Within DD-PBE0 on HSE06 geometries, Mg on Si's site next to a vacancy of Si in 4H-SiC (space group P63mc) (4H polytype, charge +1, spin 3/2, on the quasi-cubic site of Si and the quasi-cubic site of Si, about C1 symmetry, nucleus: Si with 4 C at 1.84 to 1.89 Å, 1.84 Å from the atom with the most spin) (remark: a state with opposed spins is lower; the ground state is unsure; the isotropic part lacks core polarization) is found to have a ²⁹Si Fermi contact term of 11.0 MHz and a ²⁹Si dipolar hyperfine coupling T (A∥ = a_iso + 2T) of 0.24 MHz. Within r²SCAN+rVV10, the 8-cation-layer free-standing (-201) slab of C2/m θ-Al2O3 (clean slab, indexed to a 11.8 × 2.9 × 5.6 Å bulk cell) (remark: the same calculation in HSE06 missed its lab check; the k-mesh can miss a band edge) is found to have a depth of the bulk valence band maximum below the average of the two surface vacuum levels of 8.29 eV. Within scalar-relativistic r²SCAN, an isolated neutral Kr–Ba atom pair (Φ = V/VC, with VC the bare-nucleus Coulomb repulsion, lowest electronic state found) (remark: not checked against measurements) is found to have a screening function φ(2.4 Å) of 0.000211, a screening function φ(2.6 Å) of 0.000117, a screening function φ(2.8 Å) of 6.54e-05, a screening function φ(3 Å) of 3.88e-05, a screening function φ(3.25 Å) of 2.34e-05 and a screening function φ(3.5 Å) of 1.67e-05. Within r²SCAN + T-matrix and Boltzmann transport, a chlorine-on-phosphorus substitution in zinc-blende AlP ([defect] = 1×10²⁰ cm⁻³, q = +2, ignoring scattering from mobile carriers) (remark: this method missed its lab check on dopants that give free carriers) is found to have a κL (300 K, defect mass perturbation only) of 104 W m-1 K-1. A Ga atom (bonded to 4 O; to 5 O without the defect; 2.49 Å from the defect) at an O vacancy (charge 0; the missing O was bonded to 1 In, 2 Ga and 1 Zn; nearest metals In at 1.4 Å, Ga at 1.8 Å, Zn at 2.5 Å, Ga at 2.5 Å and Ga at 3.5 Å) in amorphous In-Ga-Zn oxide (In:Ga:Zn = 1:2:1) was studied in HSE06 on r²SCAN geometries (remark: such values missed their lab check; a learned potential made the glass), where its nuclear quadrupole coupling constant C_Q of ⁷¹Ga equals -11.8 MHz. Within HSE06 on r²SCAN+rVV10 geometries, the Mg_Ti–V_O defect complex at the 180° (100) domain wall in tetragonal PbTiO3 (with a and b clamped to SrTiO3, charge 0, defect at (0.5, 0.5, 0.5) and (0.5, 0, 0.5) of the non-polar parent's cell, one defect per 65 Å² of wall) (remark: not checked against measurements) is found to have a binding energy of the defect to the domain wall, positive for attraction of 0.536 eV and an unsigned energy difference of the defect between the two domains of 0.001 eV. An O atom (bonded to 2 In and 1 Ga; 3.69 Å from the defect) at an O vacancy holding one H (charge +1; as H on metal; the missing O was bonded to 1 Ga and 2 Zn; nearest metals Ga at 1.9 Å, Zn at 2.0 Å, Zn at 2.8 Å, Zn at 3.0 Å and Zn at 3.3 Å) in amorphous 2:1:1 indium-gallium-zinc oxide was studied in HSE06 on r²SCAN geometries (remark: such values missed their lab check; a learned potential made the glass), where its oxygen-17 quadrupolar coupling C_Q equals 5.10 MHz. An O atom (bonded to 3 In; 3.22 Å from the defect) at interstitial H (charge +1; as a hydroxyl; nearest metals In at 2.5 Å, In at 2.6 Å, In at 2.9 Å, In at 3.1 Å and In at 3.3 Å) in amorphous In2O3 (a-In2O3) was studied in LAK on r²SCAN geometries (remark: such values missed their lab check; a learned potential made the glass; the structure isn't a minimum in HSE06), where its oxygen-17 quadrupolar coupling C_Q equals 4.69 MHz. Within rev-vdW-DF2//PBE0-D3(BJ), the gas-phase reaction Al(C2H5)2(EtCp) → Al(C2H5)2 + EtCp (remark: not checked against measurements) is found to have a ΔHr(T = 298 K) of 305.3 kJ/mol. Within transition-state theory on rev-vdW-DF2//r²SCAN+rVV10 (no better than guessing on published processes), the initial uptake of MoCl5 after the inhibitor bis(dimethylamino)dimethylsilane (100 Pa; a layer with a one-molecule gap in each cell wherever it stays) on bare Mo(110) versus amorphous Si3N4 with 4.3 NH2 and 4.3 NH per nm² (precursor at 10 Pa) (remark: this method missed its lab check on sticking probabilities; first steps on ideal surfaces, not a film's selectivity; one patch of a glass that a learned potential made; the slab has a lower form; this approach missed its lab check on selectivity; uptake on Mo(110) is rough; uptake on Si3N4 may be too high) is found to have a log10(R_Mo(110)/R_Si3N4) for uptake at 250 °C of 0.0 and a log10(R_Mo(110)/R_Si3N4) for uptake at 400 °C of 0.5. gaseous HfH4 was studied in PBE0-D3(BJ), where its molecular dipole equals 0.01 D, its E_HOMO equals -8.49 eV, its calculated E_gap (HOMO-LUMO) equals 6.45 eV, its zero-point correction equals 59.6 kJ/mol, its standard entropy S° at 298 K equals 239 J/(mol K) and its strongest IR band position (harmonic) equals 1724 1/cm. Within ωB97M-V/SMD//B3LYP-D4 with no outer waters, the aqueous [Ir(NH3)5(H2O)]³⁺ ion (octahedral coordination, spin singlet) is found to have a lowest Wiberg bond order from Ir to ammonia of 0.44, a highest Wiberg bond order from Ir to ammonia of 0.53 and a WBI(Ir–OH₂) of 0.30.